HSE06 gives the point defect Ru_Ta in orthorhombic ZrTaN₃ (Pnma) (1 out of 8) an energy of substitution of 5.53 eV.
HSE06 gives the point defect Hf_Ta in tetragonal TaVMo₆ (P4/mmm) (1 out of 4) (remark: doubtful: it includes the strain energy of another functional's geometry) an energy of substitution of 0.69 eV.
mBEEF predicts that the point defect Zr_Ti (13-fold site) in trigonal Ti₉In₃O₂ (P3̄m1) (1 out of 18) (remark: doubtful: it includes the strain energy of another functional's geometry) has an energy of substitution of 0.10 eV.
SevenNet-0 (machine-learned potential) gives Fe substituting for Cu in TaCo4Cu (F-43m) (1 in 4) an energy of substitution of -0.24 eV.
r²SCAN-L gives the point defect Hf_Zr (next to 12 Cr and 4 Zr) in trigonal Zr₃Cr₈Al (P3m1) (1 out of 9) an energy of substitution of -0.24 eV.
rSCAN predicts that the point defect Ge_Te in 2H-tungsten ditelluride (P6₃/mmc) (1 out of 16) (remark: doubtful: it includes the strain energy of another functional's geometry) has an energy of substitution of 1.68 eV.
PBEsol gives the point defect Al_Sn (site 2 of 2) in tetragonal TaPd₁₂Sn₃ (P4/mmm) (1 out of 6) an energy of substitution of -0.62 eV.
MACE-MPA-0 (machine-learned potential) predicts that the point defect Sn_Si (site 3 of 3) in 5H-CaAlSi (1 out of 20) has an energy of substitution of 0.32 eV.
r²SCAN+SOC gives Re substituting for Cu in PtCu3 (Pm-3m) (1 in 24) (remark: doubtful: it includes the strain energy of another functional's geometry) an energy of substitution of 1.31 eV.
PET-OMat-S (machine-learned potential) predicts that the point defect Mo_Ti (site 2 of 2) in rhombohedral Ti₃CrC₄ (R3̄m) (1 out of 12) has an energy of substitution of 1.27 eV.
r²SCAN+SOC predicts that the point defect Nb_Hf in rhombohedral ordered Hf₁.₅Zr₀.₅C (R3̄m) (1 out of 12) (remark: doubtful: it includes the strain energy of another functional's geometry) has an energy of substitution of 0.43 eV.
r2SCAN gives the point defect Si_Ga in Ti₂GaC MAX phase (P6₃/mmc) (1 out of 8) an energy of substitution of -0.15 eV.
r2SCAN predicts that the point defect O_Cl (10-fold site) in rhombohedral ordered Ba₀.₅Sr₀.₅Cl₂ (R3̄m) (1 out of 16) has an energy of substitution of 2.32 eV.
TM gives Br substituting for Sn in alpha-Sn (Fd-3m) (1 in 32) (remark: doubtful: it includes the strain energy of another functional's geometry) an energy of substitution of 0.38 eV.
PBEsol gives the point defect Na_Sn in tetragonal Sn₆SiO₈ (I4̄m2) (1 out of 12) an energy of substitution of -0.21 eV.
MACE-MPA-0 (machine-learned potential) gives the point defect Fe_Pd in cubic Pd₂AgZn (Fm3̄m) (1 out of 16) an energy of substitution of 1.46 eV.
LAK predicts that the point defect Cd_Cu in rhombohedral copper(III) fluoride (R3̄c) (1 out of 8) (remark: doubtful: it includes the strain energy of another functional's geometry) has an energy of substitution of -0.96 eV.
LDA predicts that the point defect Sb_Te (site 1 of 2) in monoclinic Cu₂HgSiSTe₃ (Cm) (1 out of 12) has an energy of substitution of 0.65 eV.
r2SCAN predicts that the point defect Al_Zn in cubic PdAgZnIn (F4̄3m) (1 out of 8) (remark: doubtful) has an energy of substitution of -0.19 eV.
vdW-DF-cx predicts that the point defect Cd_In in trigonal InGa₅S₆ (P3m1) (1 out of 4) (remark: doubtful: it includes the strain energy of another functional's geometry) has an energy of substitution of 1.27 eV.
SevenNet-0 (machine-learned potential) predicts that the point defect Cd_In in tetragonal Au₆In (P4/mmm) (1 out of 4) has an energy of substitution of -0.02 eV.
MACE-MPA-0 (machine-learned potential) gives the point defect Ni_Ru (next to 6 Ru and 8 Zr) in tetragonal Zr₂Ru₃In (P4/mmm) (1 out of 12) an energy of substitution of 0.62 eV.
PET-OMAD-S (machine-learned potential) gives the point defect Sn_Ga in tetragonal Sc₂ZrGa₂ (P4/mbm) (1 out of 12) an energy of substitution of -0.19 eV.
PBEsol predicts that the point defect In_Zn (next to 4 Ag, 2 Al and 6 Zn) in tetragonal Ag₂Zn₅Al (I4/mmm) (1 out of 20) has an energy of substitution of 0.50 eV.
PBEsol gives the point defect Cl_Se (site 1 of 2) in trigonal Zn₃Se₂Te (P3m1) (1 out of 8) an energy of substitution of 1.01 eV.
PBEsol gives Sn substituting for As (site 3 of 3) in Y2CoNi3As4 (C222) (1 in 12) (remark: doubtful: it relaxed to a cell whose proportions differ from the given one's by over 8%) an energy of substitution of 0.94 eV.
r2SCAN gives the point defect Pb_Ti in cubic Ti₃Sn (Pm3̄m) (1 out of 24) an energy of substitution of 0.82 eV.
PET-OMAD-S+D3(BJ) (machine-learned potential) predicts that the point defect P_Se (next to 1 Bi and 2 Sb) in monoclinic Bi₃Sb₃Se₂Te₇ (Cm) (1 out of 6) has an energy of substitution of 0.94 eV.
WC gives the point defect Nb_Zr in rhombohedral YZrN₂ (R3̄m) (1 out of 7) (remark: doubtful: it includes the strain energy of another functional's geometry) an energy of substitution of 1.62 eV.
rVV10 gives the point defect Nb_Ta in rhombohedral Zr₃TaS₈ (R3̄m) (1 out of 4) an energy of substitution of 0.07 eV.
optPBE-vdW predicts that the point defect Nb_Ti in rhombohedral Ti₂VMo₂ (R3̄m) (1 out of 14) (remark: doubtful: it includes the strain energy of another functional's geometry) has an energy of substitution of 0.04 eV.
LDA predicts that the point defect Ga_Sn in rhombohedral PbSnS₂ (R3m) (1 out of 7) (remark: doubtful: it includes the strain energy of another functional's geometry) has an energy of substitution of 0.35 eV.